formula, symmetry, system, functional, remark, result, expt.
SnSSe, -, "sheet, -1.2% uniaxial strain along a shortest lattice vector", optB88-vdW, -, me* 0.36 m0, -
FeCo2Pt, Cm, uniaxial strain ∥ [001]: -0.75%, EAM (force field), -, volume per atom 11.8 Å³ per atom, -
CoPd3B2, Fmm2, -, DFT-PBE, -, formation energy per atom 0.00 eV/atom, -
MgZn2PSb, P4mm, -, PET-OMat-S (machine-learned potential), without LO-TO splitting, highest Γ-point phonon frequency 222 1/cm, -
LaYGa2O6, R32, -, SCAN, doubtful, harmonic mean of the directional hole effective masses 1.691 m0, -
In2GaAlS6, P-6m2, -, DFT-PBE, -, theoretical energy gap 0.16 eV, -
SnZnO2, P3m1, -, HSEsol, -, theoretical minimum direct energy gap 1.562 eV, -
WMoS4, P-6m2, shear strain of +3.6% between the [1-100] and [0001] directions, B3LYP, -, theoretical minimum direct energy gap 2.553 eV, "unstrained Mo0.5W0.5S2 (alloy, P63/mmc): smallest direct gap = 1.86 eV (300 K, A exciton transition energy, exciton binding not added)"
gray tin (elemental tin), -, -, DFT-PBEsol, -, B0 41 GPa, bulk modulus = 42.5 GPa (semiconducting form)
BaCa2Sb2, P-3m1, -, DFT-PBEsol, -, volume per atom 37.7 Å³ per atom, -
Pt10In2CS, Pmmm, -, DFT-PBE, -, volume per atom 15.8 Å³ per atom, -
Au3Ag2Cu2Al2, P3m1, at 4.5 GPa, DFT-PBEsol, -, volume change -2.882 %, -